First-principles data

With r2SCAN, we obtain for the Co9Ta2Ti (20-21) surface in P-3m1, No. 164 a surface energy σ of 2.52 J m-2.
Calculations on the Al5Ni3Be4O16 (111) surface in C2/m, No. 12 with r2SCAN yield a surface energy σ of 1.30 J m-2.
Calculations on the InCd2LiTe4 (230) surface in Pmn2_1, No. 31 with r2SCAN yield a surface energy σ of 0.27 J m-2.
Calculations on the GaHgAsPo (10-10) surface in P3m1, No. 156 with r2SCAN yield a surface energy σ of 0.12 J m-2.
With r2SCAN, we obtain for the CoFe2Mn2 (0001) surface in R3m, No. 160 a surface energy σ of 2.20 J m-2.
Calculations on the half-Heusler NiMgSb (100) surface (spin-restricted) with r2SCAN yield a surface energy σ of 1.23 J m-2.
With r2SCAN, we obtain for the ordered Ta0.5Nb0.5O2 (001) surface in P2_1, No. 4 a surface energy σ of 1.24 J m-2.
With r2SCAN, we obtain for the MnMo3 (214) surface in P4/mmm, No. 123 a surface energy σ of 2.77 J m-2.
With r2SCAN, we obtain for the Mn8Ba8O21 (20-1) surface in C2, No. 5 a surface energy σ of 1.08 J m-2.
With r²SCAN+rVV10, we obtain for the GaSe (001) surface in Pbca, No. 61 a surface energy σ of 0.53 J m-2.
With r2SCAN, we obtain for the HfOS (210) surface in P2_13, No. 198 a surface energy σ of 1.14 J m-2.
With r2SCAN, we obtain for the (21-30) surface of Ni2VGe in P63/mmc a surface energy σ of 1.99 J m-2.
With r2SCAN, we obtain for the AlFe2Pa (100) surface in Fm-3m, No. 225 (remark: perhaps lowered by a distortion) a surface energy σ of 1.56 J m-2.
Calculations on the W2Ta2HfB4C3 (11-20) surface in P-6m2, No. 187 with PBEsol yield a surface energy σ of 3.60 J m-2.
With r2SCAN, we obtain for the Fe2BaS4 (011) surface in Cccm, No. 66 a surface energy σ of 0.27 J m-2.
Calculations on the low-cristobalite AlPO4 (110) surface in C222_1, No. 20 with r2SCAN yield a surface energy σ of 0.94 J m-2.